DFT results

Cu4Si2Se5S in Cm by N12 → calculated band gap 0.83 eV
CrIr3 in Pm-3m, (111) surface, 6.5 Å film by PBEsol+DMFT → calculated band gap 0.00 eV
Hf4SeS3Te4 in Cm by r2SCAN+D3(BJ) → calculated band gap 0.00 eV
Mg5Cu in P-62m, (10-10) facet, 13.8 Å thick film by HSE06 → calculated band gap 0.00 eV
MnB in Cmcm, (001) surface, 17.6 Å film by HSEsol → calculated band gap 0.00 eV; vs measured: bulk MnB (Pnma): band gap 0 eV (a metal, no gap)
IrNiSi in P4/nmm, (0 0 1) facet, 11.9 Å thick film by HSE06 → calculated band gap 0.00 eV
SrRuPF in P4/nmm, (100) surface, 4.0 Å film by HSE06 → calculated band gap 0.52 eV
Au6Cu5In, (001)-oriented film, thickness ≈ 13 Å, indexed as {110} in the underlying cubic cell, Ni substituted for the outermost Au by WC → calculated band gap 0.00 eV